{"formula": "HfO2: polar orthorhombic HfO2 with 1 Al added, and 1 Hf and 2 O removed, in charge state +1, structure 4c8b76", "xc": "PBEsol", "energy from the start [eV]": 0.86}
{"formula": "Si(001) surface with 4 O and 1 H atoms added (configuration 15937d)", "xc": "PBEsol", "energy from the start [eV]": 0.03}
{"formula": "Cu: the Cu(100) surface with 2 Cu and 1 Si added, structure c62efa", "xc": "PBEsol", "energy from the start [eV]": -0.43}
{"formula": "GaN: GaN with 1 Al and 2 H added, and 1 Ga removed, in charge state +2, structure ab38fd", "xc": "PBEsol", "energy from the start [eV]": -0.03}
{"formula": "TiN: the TiN(001) surface with 1 C, 1 O and 2 H added, and 1 Ti removed, structure 77dcc4", "xc": "PBEsol", "energy from the start [eV]": 0.64}
{"formula": "MgO: MgO with 2 B and 1 N added, and 1 Mg and 1 O removed, in charge state +1, structure 0b2615", "xc": "PBEsol", "energy from the start [eV]": -0.46}
{"formula": "MoS2: monolayer MoS2 with 2 O and 2 H added, and 2 S removed, structure 6eaf90", "xc": "DFT (r2SCAN)", "energy from the start [eV]": -3.71}
{"formula": "SiO2: α-quartz with 2 F and 2 H added, and 1 O removed, in charge state +2, structure 9b72af", "xc": "PBEsol", "energy from the start [eV]": -1.14}
{"formula": "In2O3: In2O3 with 1 N, 2 O and 1 H added, structure 66b48b", "xc": "PBEsol", "energy from the start [eV]": -0.16}
{"formula": "AlN: AlN with 1 Sc and 2 H added, and 1 Al removed, in charge state +2, structure 0d644b", "xc": "PBEsol", "energy from the start [eV]": -0.37}
{"formula": "Al2O3: the α-Al2O3(0001) surface with 1 O and 3 H added, structure 31d28d", "xc": "PBEsol", "energy from the start [eV]": -0.84}
{"formula": "ZrO2: monoclinic ZrO2 with 2 Al and 1 Cl added, and 2 Zr removed, in charge state −1, structure f5b8b3", "xc": "DFT (r2SCAN)", "energy from the start [eV]": -0.51}